Computed values

N_O near the a-Al2O3/a-InGa3Zn2O8 interface, 6.3 Å into the amorphous InGa3Zn2O8 from interface 1, at a site bonded to 1 Ga + 2 In + 1 Zn
functional: HSE
remark: one site in one model; a metastable level; the glass itself may hold the carrier; not converged with the cell's size; this method missed its lab check; includes rebonding
vertical trap level E_T − E_V(a-InGa3Zn2O8) for charge 0 → +1: 0.25 eV
Franck-Condon shift in the final state of the 0 → +1 charge transition: 2.09 eV
mass-weighted atomic displacement on charge capture or emission, ΔQ (+1/0): 20.8 amu^½ Å